Simulation summary

Calculations on Cl_O in amorphous In-Ga-Zn-O (In:Ga:Zn = 1:1:4) (O site, original bond lengths Ga–O 1.84 Å, Zn–O 1.99 and 2.25 Å, In–O 2.18 Å, E_F at the CBM, referenced to ½Cl₂ and ½O₂) with DD-PBE0 (remark: a learned potential made the glass; not checked against measurements; one site in one model) yield a formation energy (charge +1) of 2.43 eV and a formation energy (charge -1) of 2.48 eV.
With r2SCAN, we obtain for the C-H pair (C(O)–Hᵢ) in m-HfO₂ (O site in a shell of 4 Hf, mean radius 2.20 Å, charge states -2 and -3 with net moments of 1 μB and 0 μB respectively) (remark: one charge is never the lowest (negative U); the pair isn't bound at some charges; such energies were too low in their lab check) a vertical emission energy if radiative (electron capture at charge -2) of 1.22 eV and a vertical photoionization energy (electron release from charge -3) of 3.04 eV.
Calculations on S at the Σ3 (112)[1-10] symmetric tilt grain boundary in fcc Ir (one solute atom per 0.72 nm²) with r2SCAN (remark: only its sign was checked against measurements) yield a Rice-Wang change in the work of separation per solute atom (negative if embrittling) (solute at its most stable site on either fracture surface) of -3.94 eV and a change in the work of separation per area (solute at its most stable site on either fracture surface) of -0.87 J/m².
Calculations on the gas-phase reaction BH2I → BHI + H with PBE0-D3(BJ) (remark: not checked against measurements) yield a reaction enthalpy at 298 K of 416.4 kJ/mol and a reaction entropy at 298 K and 1 bar of 120 J/(mol K).